Computed values

## AlN(11-20) (clean surface), neutral Be atom on Al's site, 1.07 nm² supercell
rev-vdW-DF2//r2SCAN+rVV10 results
remark: r2SCAN+rVV10 missed its lab check; includes a rearrangement of the surface
segregation energy from the fifth atomic layer to the top atomic layer (negative if favourable): -1.24 eV
segregation energy from the fifth atomic layer to the second atomic layer (negative if favourable): -0.36 eV
segregation energy from the fifth atomic layer to the third atomic layer (negative if favourable): -0.06 eV
segregation energy from the fifth atomic layer to the fourth atomic layer (negative if favourable): -0.12 eV